Simulation summary

When a nickel dopant on a chromium site in PdCr2Te4 (space group #141) (1 in every 8 substituted) is calculated with DFT-PBEsol, the substitution energy E_sub is -0.3 eV. We ran HSEsol+SOC on the (0 1 0) SrRhZn surface (space group #62) (9.0-Å-thick slab) and found that its calculated band gap is 0.0 eV. When the (0 1 0) LaRu2B2 surface (space group #70) (4.5-Å-thick slab) is calculated with DFT (r2SCAN), the DOS within ~0.2 eV of E_F is 0.629 states/eV per atom. We ran DFT-PBEsol on the (100) surface of VMoRu (space group P4/nmm) (12.1 Å film) and found that its surface energy σ is 3.2 J/m². We ran DFT-PBEsol on a neutral silicon monovacancy (site 2 of 2) in Ta2MoSi2C5 (space group #156) (40 atoms/cell) and found that its DOS within ~0.4 eV of E_F is 0.433 states/eV per atom. When the (11-20) Y4RuCu2Zn surface (space group #166) (9.7-Å-thick slab) is calculated with MACE-MPA-0 (machine-learned potential), the surface energy σ is 1.0 J/m². Measurements on Ti (P63/mmc) find a mean surface energy of 1.7 J/m². When the (10-11) Ti surface (space group #191) (20.5-Å-thick slab) is calculated with r²SCAN+rVV10, the surface energy σ is 2.4 J/m². We ran DFT-PBEsol on the (1 0 1) NaAlH4 surface (space group #88) (13.5-Å-thick slab) and found that its ionization potential (IP) is 5.4 eV.